DFT results

formula & space group & case & theory & out-of-plane strain ε$_{⊥}$ for the (001) orientation [%] \\
\hline
antiferrodistortive SrTiO$_{3}$ & - & ε$_{biax}$ = +0.75% in the (001) plane & DFT-PBEsol & -0.503 \\
CuSnO2 & P4mm & -1.5% biaxial strain in the (001) plane & rev-vdW-DF2 & 5.572 \\